DFT (r2SCAN) gives the (10-10) face of trigonal Ta2Mo intermetallic [P-3m1] (11.9 Å thick film) a near-Fermi-level density of states (DOS, window half-width ≈ 0.2 eV) of 0.897 states/eV per atom.

DFT (PBEsol) predicts that the (110) face of cubic Nb2MoCo intermetallic [Fm-3m] (8.8 Å thick film) has a near-Fermi-level density of states (DOS, window half-width ≈ 0.2 eV) of 0.935 states/eV per atom, a degree of spin polarisation around E_F of 8.83 % and a largest single-site spin moment (m_max) of 0.981 μ_B.

r2SCAN+rVV10 gives the (110) face of tetragonal Co4Pt5Zn intermetallic [P4/mmm] (5.7 Å thick film) a near-Fermi-level density of states (DOS, window half-width ≈ 0.2 eV) of 0.720 states/eV per atom and a largest single-site spin moment (m_max) of 2.279 μ_B.

DFT (r2SCAN) gives a (100) film of IrZn8 (about 8 Å thick ({110} on the underlying cubic axes), with Cd for the outermost Zn) (remark: doubtful) a near-Fermi-level density of states (DOS, window half-width ≈ 0.2 eV) of 0.326 states/eV per atom.